| crystal | symmetry | system | theory | remark | result | experiment |
|---|---|---|---|---|---|---|
| AsIn3NP | P3m1, No. 156 | - | PBEsol | - | elastic constant C33 140.8 GPa; elastic constant C44 24.72 GPa; Poisson's ratio (Hill average) 0.335; Vickers hardness (empirical estimate) 4.005 GPa; longitudinal speed of sound in a polycrystal 4.345 km/s; transverse speed of sound in a polycrystal 2.165 km/s | - |
| Hg4S3Te | I-42m | +2.4% biaxial strain in the (001) plane | r2SCAN | - | energy relative to the unstrained cell 3.599 meV/atom; mean in-plane stress, positive in tension 0.860 GPa | - |
| tin dioxide | P6_422, No. 181 | - | PBEsol | - | lattice constant a 5.980 Å; lattice constant c 6.588 Å; density 3.680 g/cm³; mean distance to the nearest neighbour 1.934 Å; shortest distance from Sn to another atom 1.934 Å | SnO2 (phase not stated): density = 6950 kg/m³ (tetragonal) |
| AgAuI2 | R3m, No. 160 | - | PBEsol | - | volume 33 Å³/atom | - |
| O8Si2SnTi | C2, No. 5 | - | rSCAN | doubtful: the cells may differ in a second way, such as a distortion that only some of them made, so their differences needn't come from the stated change | computed smallest direct gap 4.301 eV | - |
| Co2GeLaSi | I4mm, No. 107 | - | PBE | - | volume 17 Å³/atom | - |
| NVW | P4/nmm, No. 129 | - | WC | - | formation energy -0.5 eV/atom | - |
| SSnTe | - | 2D sheet | PBE | - | lattice constant a 3.881 Å; mean distance to the nearest neighbour 2.748 Å; height between the outermost atoms 3.322 Å | - |
| InS | R3m | - | SevenNet-0+D3(BJ) (machine-learned potential) | - | bulk modulus 36 GPa | - |
| K2ZnSiH8 | P3m1 | on the lattice of Ag2ZnSiH8 | PBE+D3(BJ) | - | computed smallest direct gap 0.218 eV | - |
| AgCo2Cu2 | C2/m, No. 12 | uniaxial strain ∥ [001]: -1% | PBEsol | - | longest distance from Co to its first shell of neighbours 2.825 Å; mean transverse strain 0.428 % | - |
| tin monosulfide | Pnma, No. 62 | ε_biax = -2.4% in the (010) plane, all other strains zero | PBEsol | doubtful | static dielectric constant 58 | unstrained SnS (orthorhombic, distorted NaCl, Pnma): static permittivity = 32 |